DFT results

crystal  symmetry  case  functional  spacing of the Al-Al neighbours stretched most by the load at 15% strain in tension [Å]
cubic Al (aluminium)  Fm-3m  under uniaxial strain perpendicular to (111), in-plane lattice parameters fixed  r2SCAN meta-GGA  3.108